DFT results

With r²SCAN, we obtain for melt-quenched amorphous AsSbSe (atomic ratio As:Sb:Se = 11:50:39) (remark: a learned potential made the glass) a static dielectric constant of 40.5.
Calculations on melt-quenched amorphous GeSe (atomic ratio Ge:Se = 36:64) with r2SCAN with HSE06's shift (remark: a learned potential made the glass) yield a real part of the refractive index at 1550 nm of 2.561.
With r²SCAN, we obtain for melt-quenched amorphous Ga₁₇.₄Si₁₀.₂W₆.₅O₆₅.₉ (remark: a learned potential made the glass) a static dielectric constant of 7.56.
Calculations on melt-quenched amorphous La₁₉.₄Bi₉.₃Hf₈.₁Pb₁.₉O₆₁.₂ with r2SCAN+rVV10 (remark: a learned potential made the glass) yield a mass per unit volume of 7.539 g cm⁻³, a Young's modulus (Y) of 72.4 GPa, an average coordination number of the cations of 5.95, an avg. bond length of 2.351 Å and a ΔE_form of -3.06 eV atom⁻¹.
Calculations on melt-quenched amorphous GeTeSe (atomic ratio Ge:Te:Se = 40:36:24) with r²SCAN (remark: a learned potential made the glass) yield a static dielectric constant of 23.1.
With r2SCAN+rVV10, we obtain for amorphous Nb90Bi10 oxide (remark: a learned potential made the glass) an average coordination number of the cations of 5.51, an avg. bond length of 1.984 Å and a ΔE_form of -2.73 eV atom⁻¹.
Calculations on melt-quenched amorphous GeTe (atomic ratio Ge:Te = 36:64) with r2SCAN with HSE06's shift (remark: a learned potential made the glass; this method failed a lab check: Tauc gap, between like materials) yield a calculated Tauc band gap of 0.429 eV.
With r2SCAN with HSE06's shift, we obtain for melt-quenched amorphous SiN₀.₃₈₉ (2.273 g/cc) (remark: a learned potential made the glass; this method failed a lab check: refractive index) a real part of the refractive index at 633 nm of 3.485.